According to rev-vdW-DF2, formation of adsorbed CH$_3$CHCH$_2$ from Rh(CH$_2$CHCH$_2$)* and H*, leaving Rh*, on Al/Rh-terminated RhAl(110) (remark: this method puts whole depositions too far uphill) has an energy change of the surface reaction, each species adsorbed on its own of 0.40 eV.
According to r2SCAN+rVV10//rev-vdW-DF2, cleavage of chlorine from surface-bound SiBr$_3$Cl, with SiBr$_3$ and Cl both staying adsorbed, on TaSi$_2$(10$\bar{1}$2) terminated by silicon (remark: not checked against measurements) has an energy change of the surface reaction, each species adsorbed on its own of -1.21 eV.
According to r2SCAN on r2SCAN+rVV10 geometries, the reaction Zr-O + HF → Zr-F + H-O of one molecule with one Zr-O bond in glassy Zr$_2$Al$_2$O$_7$ (average of 2 typical bonds) (remark: the same calculation in r2SCAN+rVV10 missed its lab check on reaction energies; a learned potential made the glass; the search is unsure in glasses with a metal; many such bonds gave no path; at some sites the attacked bond doesn't fully break) has a net reaction energy E$_{rxn}$ (reference: molecule in vacuum and empty glass matrix, negative values favorable) of 0.38 eV.
According to HSE06-D3(BJ)//r2SCAN+rVV10 with a CCSD(T) cluster correction, the reaction CH3* + H* → CH4(g) (recombinative desorption) at two bonded surface atoms (Si-CH3 and Si-H) on Si(110) surface with all other surface sites capped by H (slab model with a 1.25 nm² lateral cell) (remark: not checked against measurements) has an E$_{rxn}$ to fully separated products of 1.95 eV, a ΔE$_r$ to the adsorbed product state, prior to desorption of 1.79 eV and a desorption energy of the gas-phase product of 0.16 eV.
According to rev-vdW-DF2, the reaction NH3* + Br* → NH2* + HBr* on Mo/N-terminated β-Mo2N(001) (remark: not checked against measurements; the program warned about an electronic state) has an energy change of the surface reaction, each species adsorbed on its own of 1.96 eV.
According to rev-vdW-DF2 on r2SCAN+rVV10 geometries, the reaction Si-O + HF → Si-F + H-O of one molecule with one Si-O bond in amorphous SiO$_2$ network averaging 1/6 OH group per Si atom (model stoichiometry Si$_{36}$O$_{75}$H$_6$) (one scissile bond of 1.61 Å selected for a low-lying transition state, with 4 O around the target Si and 2 Si around the leaving O, whose other bond is at 130° to it) (remark: the same calculation in r2SCAN+rVV10 missed its lab check on reaction energies; the glass is a bond-switching model; the attacked bond doesn't fully break) has a net reaction energy E$_{rxn}$ (reference: molecule in vacuum and empty glass matrix, negative values favorable) of 0.23 eV.
According to RPBE//r2SCAN+rVV10, the reaction Hf(NMe2)4 → Hf(NMe2)3* + NMe2* (Hf(NMe2)4 = tetrakis(dimethylamido)hafnium) on clean C54-TiSi$_2$(001) (1.57 nm² of surface per supercell) (remark: not checked against measurements; the slab has a lower form) has an energy change from isolated reactants to adsorbed products, surface annealed of -0.41 eV.
At the optB88-vdW//r2SCAN+rVV10 level, the reaction N-H* + MoCl5 → N-MoCl4* + HCl on (3 NH$_2$ + 1 NH$_3$) per 4 top Al atoms on AlN(0001) (1.00 nm² of surface per supercell) (remark: not checked against measurements; other bonds change too; the polar slab has an unscreened field) shows an E(adsorbed products) − E(separated reactants) of -2.16 eV, an overall reaction energy, separated reactants to separated products of -1.69 eV and an E$_{des}$ of the gaseous product of 0.47 eV.